DFT results

optB88-vdW//rev-vdW-DF2 predicts that MoCl5* dissociation to MoCl4* + Cl* at the (110) surface of molybdenum (remark: this method puts whole depositions too far uphill) has a reaction energy E_rxn, non-interacting separate adsorbates of -1.41 eV.
ωB97M-V/C-PCM//B3LYP-D4 with no outer waters gives the aqueous equilibrium [B(OH)3] + H3PO4 ⇌ [B(H2PO4)(OH)2] + H2O (ligand, in any protonation state: phosphate) (remark: not checked against measurements, and ωB97M-V/SMD's mean absolute error on binding constants is 8.1 log units) a common logarithm of the reaction equilibrium constant at 25 °C of -2.5.